Calculated properties

Task: estimate the HSE06 hybrid DFT result for IrNaS2 [P-3m1, trigonal].
Answer: calculated band gap Eg 2.2 eV

Task: estimate the HSE06 hybrid DFT result for LiC2O2 [C2/m].
Answer: calculated band gap Eg 3.7 eV

Task: estimate the HSE06 hybrid DFT result for KNa4Cl5 [I4/mmm].
Answer: calculated band gap Eg 6.4 eV

Task: estimate the HSE06 hybrid DFT result for NiBaRbO3 [P21/m, monoclinic].
Answer: calculated band gap Eg 3.2 eV

Task: estimate the r2SCAN meta-GGA result for fcc Rb.
Answer: calculated band gap Eg 0.0 eV
When Rb (Im-3m) is measured, the band gap is 0 eV (a metal, no gap).

Q: What does HSEsol give for Al2Cs2TeSe3 [C2/c, monoclinic]?
A: The calculated band gap Eg is 2.8 eV.

Q: What does HSE06 hybrid DFT give for RaAc2O4 [Fd-3m]?
A: The calculated band gap Eg is 3.8 eV.

Q: What does r2SCAN meta-GGA give for CoB2O4 [Imm2, orthorhombic]?
A: The calculated band gap Eg is 1.9 eV.

Task: estimate the HSE06 hybrid DFT result for TiO2 [P42/nmc, tetragonal].
Answer: calculated band gap Eg 4.1 eV
When TiO2 (phase not stated) is measured, the band gap is 3.2 eV.

Task: estimate the DD-r²SCANH with spin-orbit coupling result for RhCaSrH5 [Imm2, orthorhombic].
Answer: calculated band gap Eg 1.6 eV

Q: What does HSE06 hybrid DFT give for TaKSe3 [P21/c, monoclinic]?
A: The calculated band gap Eg is 0.6 eV.

Q: What does G0W0 with spin-orbit coupling give for matlockite-type YOCl?
A: The calculated band gap Eg is 7.2 eV.

Q: What does r²SCAN+U give for Al2FeBO6 [Pmn21, orthorhombic]?
A: The calculated band gap Eg is 2.4 eV.

Q: What does HSE06 hybrid DFT give for Ag3K2RbSb2 [R-3m, rhombohedral]?
A: The calculated band gap Eg is 1.8 eV.

Task: estimate the r²SCAN+rVV10 result for Tl2SiTe3 [P-1, triclinic].
Answer: calculated band gap Eg 0.9 eV

Task: estimate the HSE06 hybrid DFT result for ThGeO4 [I41/amd].
Answer: calculated band gap Eg 5.8 eV